Computed values

compound & space group & case & theory & remark & result \\
\hline
BaSrCu$_{2}$Zn$_{2}$ & #164 & - & r2SCAN meta-GGA & doubtful & density of states N(E) averaged over approximately E$_{F}$ ± 0.2 eV 0.577 states/eV per atom \\
PbTaO$_{3}$ & #221 & - & LDA (VWN) & - & density of states N(E) averaged over approximately E$_{F}$ ± 0.2 eV 0.427 states/eV per atom \\
Be$_{2}$PbSiP$_{4}$ & #82 & on the lattice of Be2GeSiP4 & r2SCAN+rVV10 & - & density of states N(E) averaged over approximately E$_{F}$ ± 0.2 eV 0.012 states/eV per atom \\
CoSnO$_{2}$ & #194 & on the lattice of CrSnO2 & r2SCAN meta-GGA & - & density of states N(E) averaged over approximately E$_{F}$ ± 0.2 eV 0.130 states/eV per atom \\
Hf$_{2}$WSSe$_{5}$ & #156 & - & DFT-LDA & - & density of states N(E) averaged over approximately E$_{F}$ ± 0.2 eV 0.219 states/eV per atom \\
MgHfPtZn & #216 & +1.5% biaxial strain in the (001) plane & HSE06 hybrid DFT & - & density of states N(E) averaged over approximately E$_{F}$ ± 0.2 eV 0.362 states/eV per atom; average band velocity magnitude at E$_{F}$ 5.029 10⁵ m/s; E$_{strain}$ 2.919 meV/atom; average in-plane stress (tensile positive) 1.875 GPa \\
Hf$_{3}$TaC$_{4}$ & #65 & - & DFT (PBEsol) & - & density of states N(E) averaged over approximately E$_{F}$ ± 0.2 eV 0.194 states/eV per atom; G$_{VRH}$ 212.9 GPa; isotropic Young's modulus in the Voigt–Reuss–Hill (VRH) scheme 507.3 GPa; Voigt-Reuss-Hill Poisson ratio ν$_{VRH}$ 0.191; v$_{L}$ (polycrystal) 6.454 km/s; polycrystalline transverse sound velocity 3.987 km/s \\
VTaP$_{2}$ & #164 & - & HSEsol & - & density of states N(E) averaged over approximately E$_{F}$ ± 0.2 eV 0.327 states/eV per atom; average band velocity magnitude at E$_{F}$ 3.336 10⁵ m/s \\
YAu$_{2}$Al & #225 & - & r2SCAN+rVV10 & - & density of states N(E) averaged over approximately E$_{F}$ ± 0.2 eV 0.402 states/eV per atom \\
SrCr$_{2}$C$_{2}$ & #139 & -1% biaxial strain in the (001) plane & r2SCAN+SOC & - & density of states N(E) averaged over approximately E$_{F}$ ± 0.2 eV 0.521 states/eV per atom; maximum spin magnetic moment on a single atom 1.980 Bohr magnetons; maximum on-site orbital magnetic moment (absolute value) 0.004 Bohr magnetons \\
Ir$_{5}$Co$_{3}$ & #123 & - & r2SCAN+rVV10 & - & density of states N(E) averaged over approximately E$_{F}$ ± 0.2 eV 1.082 states/eV per atom; spin polarization ratio near the Fermi energy -6.26 %; maximum spin magnetic moment on a single atom 1.869 Bohr magnetons \\
Zn3Ag3Al2 & P-62m & - & BEEF-vdW & - & density of states N(E) averaged over approximately E$_{F}$ ± 0.2 eV 0.330 states/eV per atom \\
WPt$_{2}$Ni & #139 & - & HSE06 hybrid DFT & - & density of states N(E) averaged over approximately E$_{F}$ ± 0.2 eV 0.452 states/eV per atom; average band velocity magnitude at E$_{F}$ 4.577 10⁵ m/s \\
MnCo$_{2}$In & #225 & - & PBEsol+SOC & - & density of states N(E) averaged over approximately E$_{F}$ ± 0.2 eV 1.040 states/eV per atom; maximum spin magnetic moment on a single atom 3.025 Bohr magnetons; maximum on-site orbital magnetic moment (absolute value) 0.022 Bohr magnetons \\
WPtCu & #129 & -1% biaxial strain in the (110) plane & r2SCAN meta-GGA & - & density of states N(E) averaged over approximately E$_{F}$ ± 0.2 eV 0.428 states/eV per atom; E$_{strain}$ 2.501 meV/atom; average in-plane stress (tensile positive) -2.684 GPa \\
Ni$_{2}$AgAl$_{3}$ & #65 & - & optB86b-vdW & - & density of states N(E) averaged over approximately E$_{F}$ ± 0.2 eV 0.306 states/eV per atom \\
AuSb & #63 & - & r2SCAN+D4 & - & density of states N(E) averaged over approximately E$_{F}$ ± 0.2 eV 0.380 states/eV per atom; average band velocity magnitude at E$_{F}$ 8.653 10⁵ m/s \\
MoAs$_{2}$ (molybdenum diarsenide) & #12 & - & HSE06 hybrid DFT & - & density of states N(E) averaged over approximately E$_{F}$ ± 0.2 eV 0.171 states/eV per atom \\
CaPdAuAg & #119 & - & r2SCAN meta-GGA & - & density of states N(E) averaged over approximately E$_{F}$ ± 0.2 eV 0.252 states/eV per atom; average band velocity magnitude at E$_{F}$ 9.157 10⁵ m/s; direction-averaged Drude plasma frequency 5.529 eV; ħω_p,ab 5.422 eV; free-carrier plasma energy in the c direction 5.738 eV; direction-averaged ρλ 15.29 10⁻¹⁶ Ω m² \\
Pd$_{3}$InSnBi & #146 & - & DFT-LDA & - & density of states N(E) averaged over approximately E$_{F}$ ± 0.2 eV 0.391 states/eV per atom \\
Ti$_{2}$TaAl & #225 & - & rVV10 & - & density of states N(E) averaged over approximately E$_{F}$ ± 0.2 eV 1.093 states/eV per atom; average band velocity magnitude at E$_{F}$ 2.953 10⁵ m/s \\
L12 ZrAl3 & Pm-3m & on the lattice of ZrPt3 & r2SCAN meta-GGA & - & density of states N(E) averaged over approximately E$_{F}$ ± 0.2 eV 0.416 states/eV per atom; average band velocity magnitude at E$_{F}$ 7.648 10⁵ m/s \\
MnCrAl & #129 & - & DFT-LDA & - & density of states N(E) averaged over approximately E$_{F}$ ± 0.2 eV 0.813 states/eV per atom \\
WRu3 & Pm-3m & - & r2SCAN meta-GGA & - & density of states N(E) averaged over approximately E$_{F}$ ± 0.2 eV 0.850 states/eV per atom; average band velocity magnitude at E$_{F}$ 5.121 10⁵ m/s; direction-averaged Drude plasma frequency 7.639 eV; direction-averaged ρλ 5.617 10⁻¹⁶ Ω m² \\